formula  functional  remark  harmonic free energy of adsorption at 10 Pa (200 °C) [eV]  harmonic free energy of adsorption at 10 Pa (300 °C) [eV]  harmonic free energy of adsorption at 10 Pa (400 °C) [eV]
MoF5 adsorbed on Si-terminated Mo3Si(110)  RPBE//rev-vdW-DF2  the same calculation in rev-vdW-DF2 missed its lab check on binding energies; some starts fell apart, so it may be short-lived  0.05  0.36  0.66